| crystal | space group | method | computed electronic band gap [eV] |
|---|---|---|---|
| SrAl4Sb2O12 | I4/m | HSE06 | 5.3 |
| Li5TaO5 | C2/m | HSE06 | 5.4 |